Calculated properties

We ran DFT (r2SCAN) on the complex formed by a Si vacancy and H at an interstitial site (V_Si–H_i) in low quartz (silica) (charge -3, atom: Si with 5 O at 1.63 to 1.84 Å, 1.8 Å from the defect) and found that its Bader charge of Si (ground state) is 3.25 e and its change in the Bader charge of Si (from the perfect crystal) is 0.02 e. We ran r²SCAN on r²SCAN+rVV10 geometries on a surface Si atom (bonded to H and 3 Si; 0.2 Å below the adsorbate-free surface's top heavy atom) beside reacted GeH4 (split into GeH3 (on Si) and H (on Si)) on bare Si(100), with buckled dimers (p(2×2)) (coverage 0.85 per nm²) (remark: other products may be lower) and found that its Bader charge of Si (ground state) is 0.65 e and its Bader charge of Si (with the core hole, counting its charge) is -0.64 e.